compound & space group & case & method & remark & ω_max(Γ) [cm^-1] \\
\hline
Ru₃Zn & P-6m2, #187 & - & r²SCAN & without LO-TO splitting & 279 \\
KRbAg₂O₄ & Amm2, #38 & under 2.5 GPa & r²SCAN & without LO-TO splitting & 608 \\
Ga₄PAsSb₂ & I-4, #82 & - & PET-MAD-S 1.6 (machine-learned potential) & without LO-TO splitting & 330 \\
LiTlS & P3m1 & +1.12% shear strain between [0001] and [1-100] & r²SCAN & without LO-TO splitting & 373 \\